Simulation summary

A15 Nb3Ir by r²SCAN -> energy given off on taking up H2 0.49 eV per molecule, mass that the first step takes up as H2 0.86 %
Nb5MoSb2 (I4/mcm, tetragonal) by r²SCAN (remark: the crystal is unstable) -> energy given off on taking up H2 1.15 eV per molecule
La3RuPb (P6_3/mmc, hexagonal) by r²SCAN -> energy given off on taking up H2 1.63 eV per molecule, mass that the first step takes up as H2 0.56 %
TiSi (I41/amd) by r²SCAN (remark: the crystal is unstable) -> energy given off on taking up H2 0.15 eV per molecule
Sc2GeTe (R-3m) by r²SCAN (remark: the crystal is unstable) -> energy given off on taking up H2 0.50 eV per molecule